First-principles data

Formula, Space group, Case, Theory, Remark, ΔH_f [eV atom⁻¹], expt.
AsCa₄NaO₃, "P6̄m2, No. 187", -, r2SCAN, -, -2.07, -
ZrGe3Si2N8, Pm, -, LDA, doubtful: it includes the strain energy of another functional's geometry, -0.84, -
CO₈Si₃, "P3m1, No. 156", -, PBE, doubtful: it includes the strain energy of another functional's geometry, -2.08, -
tungsten diarsenide, "I4/mmm, No. 139", -, SCAN, doubtful: it includes the strain energy of another functional's geometry, 0.29, -
Sr2TiNbO6, P4/mmm, -, LDA, -, -3.64, -
ScVCl8, P2, -, SevenNet-l3i5+D3(BJ) (machine-learned potential), -, -1.49, -
NbS₈W₃, "P6̄m2, No. 187", -, LDA, doubtful: it includes the strain energy of another functional's geometry, -1.08, -
WMo2N3, C2/m, C2/m order with 50% unlike pairs, PET-MAD-S 1.6 (machine-learned potential), -, -0.45, -
ordered Mg₀.₅Zn₀.₅Al₂O₄, "F4̄3m, No. 216", -, SevenNet-0 (machine-learned potential), -, -2.84, -
polar orthorhombic hafnium(IV) oxide, "Pca2₁, No. 29", -, PW91, doubtful: it includes the strain energy of another functional's geometry, -3.48, "HfO2 (monoclinic, P21/c): formation enthalpy -3.9547 eV/atom (298 K)"
TlBiTeSe, C2/m, -, r2SCAN, doubtful: it includes the strain energy of another functional's geometry, -0.41, -
CrSe, P63mc, -, PBE, -, -0.17, -
magnesium chromite, "I4₁/amd, No. 141", -, PBE+U, -, -2.63, "MgCr2O4 (Fd-3m): formation enthalpy -418.54 kcal/mol, or -2.5928 eV/atom (298 K)"
BaMn₄O₉, "Pmmn, No. 59", -, PBE+U, -, -1.99, -
CoIrNiSi₆, "P3m1, No. 156", -, MACE-MPA-0 (machine-learned potential), -, -0.45, -
TaMoGeSi3, P4mm, -, PET-OMat-S (machine-learned potential), -, -0.35, -
LiO₅V₂, "Pmn2₁, No. 31", -, PBE+U, -, -2.41, -
CNTi₂V₂, "Pm, No. 6", -, PBE, -, -0.88, -
PbWO5, Pm, -, PBEsol, -, -1.55, -
MoPtS₄, "Imma, No. 74", -, PET-MAD-S 1.6 (machine-learned potential), -, -0.51, -
CoAu3, Pm-3m, -, PBEsol, not the ground state, 0.26, -
CsCl-type AlPd, -, -, PBE, -, -0.85, AlPd (phase not stated): formation enthalpy -180 kJ/mol
C₃TaWZr, "P3̄m1, No. 164", "P3̄m1-ordered, unlike-pair fraction 33%", PET-MAD-S 1.6 (machine-learned potential), -, -0.56, -
Heusler Ni2MnGe, Fm-3m, -, PBE, -, -0.23, -